tin(II) sulfide (SnS) in P21/m, no. 11; vdW-DF-cx; mass per unit volume: 5.35 g cm⁻³ [observed: SnS (orthorhombic, Pnma): density 5.08 g/cm³]
tetragonal lanthanum dicarbide; r2SCAN meta-GGA; mass per unit volume: 5.27 g cm⁻³; formation energy ΔEcp relative to the most competing phases: -13 meV/atom; cohesive energy Ec: 6.71 eV atom⁻¹; DOS at EF: 0.32 per eV per atom [observed: density 5290 kg/m³, or 5.29 g/cm³ (CaC2 type)]
CaIn2Bi in P4/mmm, no. 123; r²SCAN+rVV10; mass per unit volume: 7.24 g cm⁻³; formation energy ΔEcp relative to the most competing phases: 38 meV/atom; cohesive energy Ec: 2.97 eV atom⁻¹; DOS at EF: 0.38 per eV per atom
ScFe2Ir5 in I4/mmm, no. 139; r2SCAN meta-GGA; mass per unit volume: 16.36 g cm⁻³; formation energy ΔEcp relative to the most competing phases: 35 meV/atom; cohesive energy Ec: 6.52 eV atom⁻¹; DOS at EF: 0.62 per eV per atom
SrCa3Pd in Aem2, no. 39; r2SCAN meta-GGA; mass per unit volume: 2.86 g cm⁻³; formation energy ΔEcp relative to the most competing phases: 94 meV/atom; cohesive energy Ec: 2.67 eV atom⁻¹; DOS at EF: 0.53 per eV per atom
rock salt zirconium monosulfide; r²SCAN+rVV10; mass per unit volume: 5.79 g cm⁻³; formation energy ΔEcp relative to the most competing phases: 299 meV/atom; cohesive energy Ec: 6.14 eV atom⁻¹; DOS at EF: 0.65 per eV per atom
Ag5BrF4 in R-3m, no. 166; r²SCAN+rVV10; mass per unit volume: 7.75 g cm⁻³; formation energy ΔEcp relative to the most competing phases: -6 meV/atom; cohesive energy Ec: 3.11 eV atom⁻¹; DOS at EF: 0.02 per eV per atom
LaIr3Al2 in P6/mmm, no. 191; r2SCAN meta-GGA; mass per unit volume: 12.14 g cm⁻³; formation energy ΔEcp relative to the most competing phases: 40 meV/atom; cohesive energy Ec: 6.33 eV atom⁻¹; DOS at EF: 0.58 per eV per atom